First-principles data

LiCrF6 (space group R-3) | r²SCAN+U+rVV10 | mean atomic volume 11.0 Å^3/atom
Ir₁₆Be₈Si₈H (space group Immm), non-spin-polarized | r2SCAN | mean atomic volume 11.6 Å^3/atom
Bi₄Ge₅HO₁₄(BO₃) (space group P1) | r²SCANh | mean atomic volume 14.7 Å^3/atom
Mg₁₂Sb₃AsN₄ (space group P4/mmm) | r²SCAN+rVV10 | mean atomic volume 15.9 Å^3/atom
Pd₂Pt₂Cu₅Au₁₁ (space group C2/m) | r2SCAN | mean atomic volume 15.6 Å^3/atom
Mg₂PaN₃ (space group C2/m) | r2SCAN | mean atomic volume 12.6 Å^3/atom
Hg₃Pt₂Ir₃Te₆ (space group Cmcm) | r2SCAN | mean atomic volume 24.0 Å^3/atom
KSr₇Ir₄Ta₄O₂₄ (space group P4̄) | r2SCAN | mean atomic volume 12.6 Å^3/atom